Computed values

r2SCAN meta-GGA run on BeP2 (C2/c), Mg substituting for P (site 2 of 5), 1 in 32 finished: net spin magnetisation per cell = 0.999 Bohr magnetons, largest atomic spin magnetic moment = 0.082 Bohr magnetons